Crystal, Space group, Case, Method, Remark, Result
thermal Ni(EtCp)2/HCHO ALD of Ni on Ni(111), -, "doses: 10 Pa for 2 s then 100 Pa for 10 s, with 5 s purges", a mean-field microkinetic model on optB88-vdW//rev-vdW-DF2 (worse than guessing on published processes), "this model missed its lab check; the model has no sink for the precursor's carbon, so any that stays limits growth; no growth of Ni, with solid C favoured; that may be false, as this functional puts deposition too far uphill", net Ni GPC at 100 °C 0.00 atoms/nm²; net Ni GPC at 200 °C 0.00 atoms/nm²; net Ni GPC at 300 °C 0.00 atoms/nm²; net Ni GPC at 400 °C 0.00 atoms/nm²
"amorphous mixed oxide of indium, gallium and zinc in the atomic proportions 5:1:6", -, "O atom (bonded to 3 In and 1 Zn; 3.53 Å from the defect) at an O vacancy with one H 2.7 Å away (charge -1; as H on metal; the missing O was bonded to 1 In, 1 Ga and 1 Zn; the metals nearest to the vacant site are Ga at 1.6 Å, Zn at 1.7 Å, In at 2.3 Å, Zn at 3.2 Å and Zn at 3.7 Å)", r2SCAN, "not checked against measurements; a learned potential made the glass; it may ionize in a larger cell; metals trap two of the electrons, and in HSE06 such forms are almost never as stable as charge +1; without the cell's charged background, about 0.2 eV higher per unit of positive charge; with the core hole its sign may differ", initial-state oxygen 1s core-electron binding energy minus its mean value in the film without defects -0.39 eV; initial-state ΔBE(O 1s) vs. the same atom without the defect -0.09 eV
α-In₂Se₃-type In₂SeTe₂ monolayer ordered Te-In-Se-In-Te upward, -, "relaxed from a polar start, fourfold metal below and sixfold above", PBEsol with spin-orbit coupling, not checked against measurements, calculated band gap 0.65 eV
near-interface H interstitial in the o-HfO₂(100)/a-Al₂O₃ stack, -, "3.5 Å into the amorphous Al2O3 from interface 1, bonded to 1 O at charge +1, bonded to 2 Al at charge -1", HSE06, one site in one model; a metastable level; this method missed its lab check; includes rebonding, "vertical transition level ε_v(0 → -1) above the orthorhombic HfO₂ valence band maximum 5.14 eV; relaxation energy after the vertical transition from charge 0 to -1 2.68 eV; vertical transition level ε_v(-1 → 0) above the orthorhombic HfO₂ valence band maximum 0.44 eV; relaxation energy after the vertical transition from charge -1 to 0 2.02 eV; total mass-weighted displacement, 0/-1 5.7 amu^½ Å"
HfO2, Pca21, "Mg on Hf's site next to Si on Hf's site, charge -3, spin 1/2, about C1 symmetry, nucleus: O with 1 Si at 1.68 Å and 2 Hf at 2.17 to 2.21 Å, 1.68 Å from the atom with the most spin", r2SCAN on HSE06 geometries, "the electron may be partly the host's own; the sign means little, as η is near 1", ¹⁷O nuclear quadrupole coupling e²Qq/h 2.94 MHz
single Si vacancy in the near-interface region of Si₂N₂O on (001)-oriented Si, -, "7.8 Å into the Si from interface 1, at a site bonded to 4 Si", HSE06, one site in one model, "total spin magnetisation in charge state +1 1 μ_B; smallest Si-Si interatomic distance across the vacant site (charge state +1) 2.90 Å; maximum Hirshfeld spin moment on a single atom (Si), charge state +1 0.46 μ_B"
splitting of AlH(CH₃)₂* into AlH(CH₃)* and CH₃* on the aluminum-terminated (110) face of Al₃Ta already carrying 17.9 adsorbed tantalum atoms per square nanometer, -, 1.4 nm² cell, harmonic transition-state theory on optB88-vdW//rev-vdW-DF2, "the same calculation in rev-vdW-DF2 missed its lab check on clean surfaces' barriers; an adsorbed state may be short-lived; the barrier may be too high, as the path starts above the reactants' lowest state; further bonds break past the saddle", log10 of the backward rate constant in site⁻¹ s⁻¹ at 300 °C and unit coverages 4.7
(101) face of α-cristobalite SiO₂ carrying 4.9 OCH₃ per nm², -, "etch step (*O)3Si(OCH3) + HCl(g) → (*O)3SiCl + CH3OH(g) (HCl replacing OCH3), 1.63 nm² cell", HSE06-D3(BJ)//r2SCAN+rVV10 with a ωB97M-V cluster correction, r2SCAN+rVV10 missed its lab check on barriers, "reaction barrier measured from the adsorbed initial state 1.28 eV; transition state energy E_TS referenced to the free reactants 1.00 eV; reverse activation barrier with respect to the adsorbed final state 1.03 eV; overall activation energy (maximum energy rise from any state to any later state, desorption included) 1.28 eV"